Simulation summary

[ωB97M-V//r2SCAN+rVV10] DMAS/bare InAs(110), undissociated, 0.64 molecules/nm² (remark: the same calculation in r2SCAN+rVV10 missed its lab check): adsorption energy (negative if bound) = -1.13 eV
[r2SCAN on HSE06 geometries] hafnium zirconate (space group Pc, no. 7), (Sc_Hf–Sc_Hf) defect complex, polar orthorhombic phase, Hf and Zr in alternate (001) planes, charge -1, spin 1/2, about C1 symmetry, nucleus: O with 1 Hf at 2.02 Å, 1 Zr at 2.12 Å and 1 Sc at 2.16 Å, 2.68 Å from the atom with the most spin (remark: this charge is never the stable one; in a test radical the isotropic part was over 25% off the all-electron value): isotropic hyperfine parameter a for ¹⁷O = -9.73 MHz, ¹⁷O dipolar hyperfine coupling T (A∥ = a_iso + 2T) = -10.1 MHz
[unimolecular rate theory on ωB97M-V//PBE0-D3(BJ)] gaseous BH2N(C(CH3)(NCH(CH3)2))(CH(CH3)2), 10 Pa in 100 Pa of N2 (remark: this method missed its lab check on main-group rates; faster routes may be missing): log10 of an upper bound on the summed rates of all one-step unimolecular decomposition channels in s⁻¹ at 300 °C = -2.7, log10 of an upper bound on the summed rates of all one-step unimolecular decomposition channels in s⁻¹ at 400 °C = 0.5
[PBE0-D3(BJ)/SMD//B3LYP-D4] aqueous cleavage of the Sn-O bond of Sn(OH)3-OSn(OH)2CH3 (a cluster model of a tin-oxo resist) by F⁻, 3 additional explicit water molecules, 1 M etchant, pathway in which the metal first binds the incoming group (remark: this method missed its lab check; includes the metal's uptake of water; the metal may hold too few waters; forms with a further bridge, which can be much lower, were left out): G_rel of the reactant complex (RC) at 25 °C, with the infinitely separated reactants set to zero = -35.9 kJ/mol, Gibbs free energy of TS2 (Sn–O bond cleavage) relative to the separated reactants at 25 °C = -14.9 kJ/mol, G(product complex) − G(separated reactants) at 25 °C = -34.7 kJ/mol
[HSE06 hybrid DFT] ferroelectric orthorhombic hafnium dioxide, Zr_Hf center, charge -1, spin 1/2, about C1 symmetry, nucleus: Hf with 7 O at 2.07 to 2.34 Å, 3.27 Å from the atom with the most spin (remark: hardly checked against measurements for such a metal; the electron may be partly the host's own; the isotropic part lacks core polarization): ¹⁷⁷Hf isotropic hyperfine parameter a_iso = -15.9 MHz, dipolar ¹⁷⁷Hf hyperfine coupling constant T (A∥ = a_iso + 2T) = 2.50 MHz
[r2SCAN meta-GGA] rutile titanium(IV) oxide (space group P42/mnm, no. 136), Ir_Ti center, net charge -1 e (remark: such values missed their lab check, which had only other elements): mean initial-state Ti 2p binding energy shift of 2 atoms at 2.9 Å from the defect centre, relative to the pristine crystal = -0.17 eV
[HSE06 hybrid DFT] α-gallium mononitride, (Be_Ga–Mg_Ga) defect complex, charge -1, spin 1/2, about C1 symmetry, nucleus: Ga with 4 N at 1.94 to 1.96 Å, 3.43 Å from the atom with the most spin (remark: the isotropic part lacks core polarization): ⁶⁹Ga isotropic hyperfine coupling = -20.0 MHz, dipolar hyperfine coupling T(⁶⁹Ga) (A∥ = A_iso + 2T) = 0.58 MHz
[PBEsol on HSE06 geometries] wurtzite aluminium nitride (space group P63mc, no. 186), (O_N–Ti_Al) defect complex, charge 0, spin 1, about Cs symmetry, nucleus: O with 3 Al at 1.86 to 1.89 Å and 1 Ti at 2.16 Å, part of the defect, 2.16 Å from the atom with the most spin: isotropic hyperfine parameter a for ¹⁷O = 0.71 MHz, ¹⁷O dipolar hyperfine coupling T (A∥ = a_iso + 2T) = 2.06 MHz, electric quadrupole interaction constant eQV_zz/h of O-17 = 1.32 MHz, spin density integrated over the atom's Voronoi cell = 0.087 electrons
[r2SCAN molecular dynamics] initially bare Mo(100), then modified (added F: 2.5 per nm²), recoil ejection of F from the surface, kick along the outward normal to the F atom, which has 2 F-Mo bonds to the surface and is outermost, 0.79 nm² cell at 0 K (remark: this method missed its lab check on differences between elements' cohesive energies; the fragment may still share charge with the slab where its flight was stopped; from the kinematics of one elastic head-on hit from behind, so not a sputtering threshold): kinematic minimum of the He ion energy for producing the threshold recoil = 9.97 eV, kinematic minimum of the Ne ion energy for producing the threshold recoil = 5.74 eV, kinematic minimum of the Ar ion energy for producing the threshold recoil = 6.56 eV, kinematic minimum of the Kr ion energy for producing the threshold recoil = 9.51 eV, kinematic minimum of the Xe ion energy for producing the threshold recoil = 13.0 eV, knock-on threshold (incident electron energy) = 47.4 keV
[r2SCAN on HSE06 geometries] 4H-carborundum, Pt_i center, 4H polytype, charge -1, spin 1/2, about C1 symmetry, nucleus: C with 3 Si at 1.79 to 1.91 Å and 1 Pt at 2.02 Å, 2.39 Å from the atom with the most spin (remark: in a test radical the isotropic part was over 25% off the all-electron value): ¹³C Fermi contact term a = 33.2 MHz, b(¹³C) (where A∥ = a + 2b) = 8.87 MHz
[r2SCAN meta-GGA] initially bare α-quartz SiO2(0001), closed by siloxane bridges, then modified (added HF: 3.5 per nm²), recoil ejection of SiF(OH) from the surface, kick along the outward normal to the group SiF(OH) as a whole, which has 2 Si-O bonds to the surface and whose Si lies 2.08 Å below the highest atom, 1.44 nm² cell at 0 K: avg. Bader charge (bonded O neighbors, pre-kick) = -1.62 e
[binary-encounter-Bethe (BEB) theory on G0W0 levels//ωB97X-D3(BJ)] gaseous AlH3(C2H4), name: (ethylene)trihydridoaluminium (remark: not checked against measurements): energy of the electron-impact ionisation cross-section maximum = 63 eV
[ωB97X-D3(BJ)] gas-phase reaction SiBr2F2 + HF → SiBrF3 + HBr: 298 K reaction entropy at 1 bar = -1.5 J/(mol K), zero-point energy difference (products minus reactants) = -3.6 kJ/mol
[DFT (PBEsol)] Ru(0001), with a quarter layer of O in hcp hollows (2×2), band of the rock of CH3 bonded to O (2 modes per cell) at the reacting site after the step MeOH → OMe* + H* (MeOH dissociates at a bond to H), 1.0 nm² cell (remark: such values missed their lab check in r2SCAN+rVV10; the product may have lower forms): harmonic band position averaged over modes with intensities as weights = 1105 cm^-1
[HSE06 hybrid DFT] boron nitride (space group F-43m, no. 216), Fe_B center, M_tot = 5 μ_B at q = 0, M_tot = 4 μ_B at q = -1: E(0/1−) - E_VBM = 3.22 eV, E_CBM - E(0/1−) = 2.57 eV
[rev-vdW-DF2] CH3OH* → CH2OH* + H* step on an Rh(111) slab with 2.5 Me-amd per nm² already adsorbed, 1.57 nm² cell, Me-amd: N,N'-dimethylacetamidinate (remark: this method missed its lab check on clean surfaces' barriers): intrinsic activation energy of the surface step, from the adsorbed reactant = 0.82 eV, activation barrier for the back reaction starting from separately adsorbed products = 0.84 eV
[transition-state theory on RPBE with r2SCAN+rVV10's prefactor] one adsorbed Al atom at an A-type step (square microfacet) of Al(111) with an alternating Al–Sb step edge (remark: the same calculation in r2SCAN+rVV10 missed its lab check on barriers; the adatom is metastable, as it's lower once it enters or rearranges the surface; the added element's arrangement is assumed; only a scale, as the barrier is under 3 kT): k_terrace per path for hopping (T = 25 °C) = 4.1e+11 s⁻¹, k_terrace per path for hopping (T = 100 °C) = 6.4e+11 s⁻¹, k_terrace per path for hopping (T = 250 °C) = 1e+12 s⁻¹, k_terrace per path for hopping (T = 400 °C) = 1.4e+12 s⁻¹
[PBE0-D3(BJ) on r2SCAN+rVV10 geometries] amorphous GeS2, reaction Ge-S + HBr → Ge-Br + H-S of one molecule with one Ge-S bond, at one 2.21 Å bond picked for a low transition state, with the attacked Ge bonded to 4 S, and the leaving S to 2 Ge at an angle of 99° to the bond (remark: a learned potential made the glass): calculated E_LUMO − E_HOMO at Γ for the starting cell without the molecule = 3.29 eV, calculated reactant-state energy gap of the cell at the Gamma point (molecule alongside) = 3.33 eV
[r2SCAN+rVV10] antipolar Pbca-Hf0.5Zr0.5O2 with 3.12% of the host cations replaced by strontium and 1.56% of the oxygen sites left vacant to compensate, εxx = εyy = +2% referred to the polar phase's (111) plane, this phase's own lowest-energy orientation, one SQS realization, Zr16Hf15SrO63: average Bader charge of Sr = 1.61 e, average Bader charge of Hf = 2.73 e, average Bader charge of Zr = 2.69 e, average Bader charge of O = -1.36 e
[HSE06-D3(BJ)//r2SCAN+rVV10] amorphous Si2N2O with surface concentrations [NH2] = 1.7 nm⁻², [OH] = 3.4 nm⁻² and [NH] = 3.4 nm⁻², etch step (*O)Si(OH)3 + H2O(g) + H2O(g) → *OH + H2O(g) + Si(OH)4(g) (H2O breaking the last Si-O back bond, with a second H2O as the proton's relay; once the site has reacted with 2 H2O), reacting Si initially has O nearest neighbors at 1.62, 1.62, 1.63 and 1.63 Å and loses its bond to the one at 1.62 Å, 1.18 nm² cell (remark: not checked against measurements; its edge-sharing tetrahedra may be unusually reactive; one patch of a glass that a learned potential made; one site of one small amorphous model; the surface is metastable, as it has a lower form): E(separated products) − E(separated reactants) = 0.92 eV, adsorbed product complex energy with respect to the isolated reactants = -0.73 eV, ΔE_des for removal of both gas-phase products = 1.66 eV
[transition-state theory on ωB97M-V//r2SCAN+rVV10] bare wz-ZnO(10-10), ligand transfer O* + GeF4 → O-GeF3* + F*, which hands F to a top Zn atom (originally bonded to 3 O), surface unit cell of 1.34 nm² (remark: not checked against measurements; a higher saddle may lie on the way; the saddle covers only a later part of the step): log10(k/s⁻¹) from the adsorbed state at 150 °C = 3.5, log10(k/s⁻¹) from the adsorbed state at 250 °C = 5.1, log10(k/s⁻¹) from the adsorbed state at 350 °C = 6.2
[RPBE on rescaled r2SCAN geometries] niobium monophosphide (space group I41md, no. 109), unsupported 0.67-nm-thick nanosheet with (100) faces, made, 4 layers of atoms, upper face decorated with ordered nitrogen adatoms at an areal density of 2.6 nm⁻² (remark: this method missed its lab check on elements' work functions): average work function of the top and bottom surfaces = 4.69 eV
[r2SCAN molecular dynamics] a-Si3N4 with F and NH after structural rearrangement, one impact of a neutral 25 eV H atom, vertical incidence, aimed 0.1 Å from the highest Si, line passing 0.69 Å from an F at z = +0.6 Å and 0.10 Å from an Si at z = −0.8 Å (z up from the top), slab 0 K, depth below the host's top atom, negative above (remark: one trajectory, not a mean; a learned potential made the glass): projectile–nearest-atom separation at 6.1 fs = 0.95 Å, projectile–nearest-atom separation at 7.1 fs = 1.05 Å, projectile–nearest-atom separation at 9.1 fs = 1.45 Å, projectile–nearest-atom separation at 11.8 fs = 0.77 Å, projectile–nearest-atom separation at 14.9 fs = 1.66 Å, projectile–nearest-atom separation at 16.9 fs = 2.73 Å
[LDA + Kubo-Greenwood on PBEsol geometries] copper (space group Fm-3m, no. 225), randomly distributed substitutional Ti on Cu sites, concentration of 2.9 per 100 host sites, no thermal vibrations, isotropic average: residual resistivity ρ0 = 28.7 μΩ cm, residual resistivity per unit defect concentration = 9.9 μΩ cm per % of sites